Computed values

Q: What does HSE12s give for Co$_3$NiGe$_3$Si in R3, #146 (-0.8% isotropic strain within the (10$\bar{1}$0) plane)?
A: The volume is 11.4 Å^3/atom.